{"formula": "wurtz-stannite Cu₂MgSiSe₄", "xc": "r²SCAN with the gap of HSE06, with independent particles", "max. principal RI (λ = 1310 nm)": 2.58}